First-principles data

PBE0-D3(BJ)/SMD//B3LYP-D4 predicts that the aqueous oxidation of the Si-H bond of SiH(NH2)2-H (a cluster model of hydrogen-rich nitride or polysilazane) by peracetic acid (3 further explicit waters, etchant at 1 mol/L, multistep oxidation) (remark: this method missed its lab check; probably overstates the barrier, as another protonated group would leave first) has a maximum Gibbs energy rise from the reactants or any minimum to a later transition state at 25 °C of 41.8 kJ/mol and a log10 k (Eyring, per bond, k in s⁻¹, 25 °C, 1 M etchant) of 5.5. ωB97M-V/SMD//B3LYP-D4 gives In–As oxidation by H2O2(aq) in InAs modeled as the In(OH)2(H2O)-AsH2 cluster (microsolvated by 6 additional H2O, c(etchant) = 1 mol/L, oxidation in multiple steps) (remark: this method missed its lab check; probably too high, as this functional overestimates saddles with a long O-O bond; the metal has fewer neighbors than in many solids, so may react far more easily than its film; the metal may hold too few waters; ωB97M-V's barriers on metals are below measured ones) a maximum Gibbs energy rise from the reactants or any minimum to a later transition state at 25 °C of 122.4 kJ/mol and a log10 k (Eyring, per bond, k in s⁻¹, 25 °C, 1 M etchant) of -8.7. ωB97M-V/SMD//B3LYP-D4 predicts that Si–Si bond rupture in aqueous medium with F⁻ as the etching species (silicon represented by the cluster SiH(SiH3)2–SiH3) (extra explicit waters: 2, etchant: 1 M, mechanism: direct (no adduct), path: alternative to the lowest found) (remark: this method missed its lab check; rough, as a constrained structure stands in for a saddle) has a maximum Gibbs energy rise from the reactants or any minimum to a later transition state at 25 °C of 95.6 kJ/mol. PBE0-D3(BJ)/SMD//B3LYP-D4 predicts that the aqueous cleavage of the Si-Ge bond of SiH2-Ge on an edge of a ten-atom cage cut from silicon and capped with H, as on a (100) face, with Si elsewhere (a cluster model of SiGe) by HF2⁻ (3 further explicit waters, etchant at 1 mol/L, associative path) (remark: this method missed its lab check; rough, as its top isn't a saddle; ωB97M-V's barriers for Ge and SiGe are far above those from measured etch rates) has a maximum Gibbs energy rise from the reactants or any minimum to a later transition state at 25 °C of 82.3 kJ/mol and a log10 k (Eyring, per bond, k in s⁻¹, 25 °C, 1 M etchant) of -1.6. PBE0-D3(BJ)/SMD//B3LYP-D4 predicts that the aqueous oxidation of the Si-Si bond of Si(OH)3-SiH2F (a cluster model of silicon) by H2O2 (3 further explicit waters, etchant at 1 mol/L, multistep oxidation) (remark: this method missed its lab check) has a maximum Gibbs energy rise from the reactants or any minimum to a later transition state at 25 °C of 57.2 kJ/mol and a log10 k (Eyring, per bond, k in s⁻¹, 25 °C, 1 M etchant) of 2.8. PBE0-D3(BJ)/SMD//B3LYP-D4 predicts that the aqueous cleavage of the Sn-N bond of SnF3-NHSn(OH)3 (a cluster model of the oxidised surface of a nitride of Sn) by HF (3 further explicit waters, etchant at 1 mol/L, a path on which the metal first binds the new group) (remark: this method missed its lab check; rough, as its top isn't a saddle; the metal has fewer neighbors than in many solids, so may react far more easily than its film; the metal may hold too few waters; ωB97M-V's barriers on metals are below measured ones; forms with a further bridge, which can be much lower, were left out) has a maximum Gibbs energy rise from the reactants or any minimum to a later transition state at 25 °C of 96.3 kJ/mol and a log10 k (Eyring, per bond, k in s⁻¹, 25 °C, 1 M etchant) of -4.1. PBE0-D3(BJ)/SMD//B3LYP-D4 gives the aqueous cleavage of the Si-C bond of Si(OH)3-CH3 (a cluster model of a low-k organosilicate) by acid hydrolysis with H3O⁺ (4 further explicit waters, etchant at 1 mol/L, an alternative to the lowest path found, direct path with no adduct) (remark: this method missed its lab check; probably too high, as the hydronium must stay beside the bond) a maximum Gibbs energy rise from the reactants or any minimum to a later transition state at 25 °C of 165.4 kJ/mol. ωB97M-V/SMD//B3LYP-D4 predicts that the aqueous cleavage of the Si-O bond of SiH2(GeH3)-OH (a cluster model of SiGe) by HF2⁻ (3 further explicit waters, etchant at 1 mol/L, associative path) (remark: this method missed its lab check; rough, as its top isn't a saddle) has a maximum Gibbs energy rise from the reactants or any minimum to a later transition state at 25 °C of 52.1 kJ/mol, a log10 k (Eyring, per bond, k in s⁻¹, 25 °C, 1 M etchant) of 3.7 and a log_10 of the second-order transition-state theory rate constant per bond in M⁻¹ s⁻¹ (25 °C, dilute limit) of 3.7. LC-ωPBE-D3(BJ)/SMD//B3LYP-D4 gives Si-N bond scission by aqueous H3PO4 in SiF3-NHSiH3 (a model cluster for Si3N4) (associative pathway, 6 additional explicit waters, etchant concentration 1 mol/L) (remark: this method missed its lab check; ωB97M-V's Si-N barriers are far below those from measured etch rates) a maximum Gibbs energy rise from the reactants or any minimum to a later transition state at 25 °C of 45.7 kJ/mol and a log10 k (Eyring, per bond, k in s⁻¹, 25 °C, 1 M etchant) of 4.8. ωB97M-V/C-PCM//B3LYP-D4 gives HF attack on the Si–H bond of SiF3-H in aqueous solution, with H3O⁺ present (3 extra explicit H2O, [preassociated etchant] = 1 M, associative mechanism) (remark: this method missed its lab check) a maximum Gibbs energy rise from the reactants or any minimum to a later transition state at 25 °C of 94.0 kJ/mol and a log10 of the Eyring rate constant per bond (s⁻¹) at 25 °C and 1 M preassociated etchant of -3.7. ωB97M-V/C-PCM//B3LYP-D4 gives the aqueous cleavage of the Ge-O bond of GeH(GeH3)2-OH (a cluster model of germanium) by water (3 further explicit waters, in pure water, associative path) (remark: this method missed its lab check) a maximum Gibbs energy rise from the reactants or any minimum to a later transition state at 25 °C of 108.8 kJ/mol and a log10 of the reaction rate per bond in 1/s from the Eyring equation for pure water at 25 °C of -6.3. LC-ωPBE-D3(BJ)/SMD//B3LYP-D4 gives Si-Si bond oxidation in an aqueous medium with HO2⁻ as the oxidant (silicon represented by a Si(SiH3)F2-SiH3 cluster) (+2 explicit H₂O, c(etchant) = 1 mol/L, stepwise oxidation, alternative to the most favorable path found) (remark: this method missed its lab check; rough, as a constrained structure stands in for a saddle) a maximum Gibbs energy rise from the reactants or any minimum to a later transition state at 25 °C of 40.6 kJ/mol. r2SCAN-D4/SMD//B3LYP-D4 gives Si–Ge bond cleavage in SiH2(GeH3)-GeH3 (a cluster model of SiGe) by HF2⁻ in aqueous solution (explicit solvation by 4 further H2O, 1 mol dm⁻³ etchant, associative mechanism as an alternative to the lowest route found) (remark: this method missed its lab check; rough, as a constrained structure stands in for a saddle; ωB97M-V's barriers for Ge and SiGe are far above those from measured etch rates) a maximum Gibbs energy rise from the reactants or any minimum to a later transition state at 25 °C of 86.2 kJ/mol. ωB97M-V/C-PCM//B3LYP-D4 predicts that Si-Si cleavage by OH⁻(aq) in silicon modeled as the SiH3-SiH3 cluster (associative pathway, 4 additional explicit waters, etchant concentration 1 mol/L) (remark: this method missed its lab check) has a maximum Gibbs energy rise from the reactants or any minimum to a later transition state at 25 °C of 40.6 kJ/mol and a log10 k (Eyring, per bond, k in s⁻¹, 25 °C, 1 M etchant) of 5.7. ωB97M-V/SMD//B3LYP-D4 predicts that aqueous Zr–N bond cleavage by H2O in Zr(OH)3-NHZr(OH)3 (oxidized Zr nitride surface cluster) (pure-water hydrolysis, 3 explicit water molecules added) (remark: this method missed its lab check; rough, as its top isn't a saddle; the metal has fewer neighbors than in many solids, so may react far more easily than its film; the metal may hold too few waters; ωB97M-V's barriers on metals are below measured ones; forms with a further bridge, which can be much lower, were left out) has a maximum Gibbs energy rise from the reactants or any minimum to a later transition state at 25 °C of 54.2 kJ/mol and a log10 of the reaction rate per bond in 1/s from the Eyring equation for pure water at 25 °C of 3.3. ωB97M-V/SMD//B3LYP-D4 gives aqueous-phase Si–O bond scission by H3PO4 + H3O⁺ in the SiO2 model cluster Si(OSiH3)3-OSiH3 (3 extra explicit H2O, [preassociated etchant] = 1 M, associative mechanism) (remark: this method missed its lab check) a maximum Gibbs energy rise from the reactants or any minimum to a later transition state at 25 °C of 81.1 kJ/mol and a log10 of the Eyring rate constant per bond (s⁻¹) at 25 °C and 1 M preassociated etchant of -1.4. ωB97M-V/C-PCM//B3LYP-D4 predicts that the aqueous cleavage of the Si-Si bond of SiH(SiH3)2-SiH3 (a cluster model of silicon) by HF (6 further explicit waters, etchant at 1 mol/L, an alternative to the lowest path found, associative path) (remark: this method missed its lab check) has a maximum Gibbs energy rise from the reactants or any minimum to a later transition state at 25 °C of 129.0 kJ/mol. ωB97M-V/C-PCM//B3LYP-D4 predicts that the NbO(OH)2-NHNbO(OH)2 + HF/H3O⁺ reaction (aq, Nb–N cleavage, cluster model of oxidized Nb nitride surface) (3 extra explicit H2O, [preassociated etchant] = 1 M, via initial coordination of the entering group to the metal) (remark: this method missed its lab check; the metal has fewer neighbors than in many solids, so may react far more easily than its film; the metal may hold too few waters; ωB97M-V's barriers on metals are below measured ones; forms with a further bridge, which can be much lower, were left out) has a maximum Gibbs energy rise from the reactants or any minimum to a later transition state at 25 °C of 29.8 kJ/mol and a log10 of the Eyring rate constant per bond (s⁻¹) at 25 °C and 1 M preassociated etchant of 7.6. r2SCAN-D4/SMD//B3LYP-D4 gives wet-etch cleavage of the Si-C bond of Si(OH)3-C6H5 by F⁻ in water (cluster stand-in for an as-deposited or plasma-exposed low-k film) (associative pathway, 3 additional explicit waters, etchant concentration 1 mol/L) (remark: this method missed its lab check) a maximum Gibbs energy rise from the reactants or any minimum to a later transition state at 25 °C of 119.9 kJ/mol and a log10 k (Eyring, per bond, k in s⁻¹, 25 °C, 1 M etchant) of -8.2. ωB97M-V/SMD//B3LYP-D4 predicts that the aqueous cleavage of the In-N bond of In(OH)F(H2O)-NHIn(OH)2(H2O) (a cluster model of InN) by H3PO4 (3 further explicit waters, etchant at 1 mol/L, an alternative to the lowest path found, a path on which the metal first binds the new group) (remark: this method missed its lab check; the metal has fewer neighbors than in many solids, so may react far more easily than its film; the metal may hold too few waters; ωB97M-V's barriers on metals are below measured ones; forms with a further bridge, which can be much lower, were left out) has a maximum Gibbs energy rise from the reactants or any minimum to a later transition state at 25 °C of 77.8 kJ/mol. LC-ωPBE-D3(BJ)/SMD//B3LYP-D4 gives Si–O bond cleavage in SiF3-OSn(OH)3 (tin silicate cluster model) by HF with H3O⁺ in aqueous solution (3 extra explicit H2O, [preassociated etchant] = 1 M, associative mechanism) (remark: this method missed its lab check; the metal has fewer neighbors than in many solids, so may react far more easily than its film; the metal may hold too few waters; forms with a further bridge, which can be much lower, were left out) a maximum Gibbs energy rise from the reactants or any minimum to a later transition state at 25 °C of 35.0 kJ/mol and a log10 of the Eyring rate constant per bond (s⁻¹) at 25 °C and 1 M preassociated etchant of 6.7. LC-ωPBE-D3(BJ)/SMD//B3LYP-D4 gives the Si–F bond-breaking reaction of Si(OH)3-F with water in the aqueous phase (associative route in pure H₂O, 4 explicit waters in addition to the reactants) (remark: this method missed its lab check) a maximum Gibbs energy rise from the reactants or any minimum to a later transition state at 25 °C of 72.4 kJ/mol and a log10 of the reaction rate per bond in 1/s from the Eyring equation for pure water at 25 °C of 0.1. ωB97M-V/C-PCM//B3LYP-D4 predicts that the aqueous cleavage of the Si-O bond of Si(CF3)(OH)2-OSiH3 (a cluster model of a low-k film or a silane's monolayer) by F⁻ (associative pathway, 3 additional explicit waters, etchant concentration 1 mol/L) (remark: this method missed its lab check) has a maximum Gibbs energy rise from the reactants or any minimum to a later transition state at 25 °C of 72.1 kJ/mol and a log10 k (Eyring, per bond, k in s⁻¹, 25 °C, 1 M etchant) of 0.2. LC-ωPBE-D3(BJ)/SMD//B3LYP-D4 gives Ga-O bond cleavage by HCl in aqueous solution in Ga(OH)2(H2O)-OZn(OH)(H2O)2 (a cluster model for In, Ga, Zn or Sn oxides such as IGZO or ITO) (3 extra explicit H2O, [etchant] = 1 M (pre-associated), not the lowest path found, metal first coordinates the incoming group) (remark: this method missed its lab check; the metal has fewer neighbors than in many solids, so may react far more easily than its film; the metal may hold too few waters; ωB97M-V's barriers on metals are below measured ones; forms with a further bridge, which can be much lower, were left out) a maximum Gibbs energy rise from the reactants or any minimum to a later transition state at 25 °C of 53.0 kJ/mol.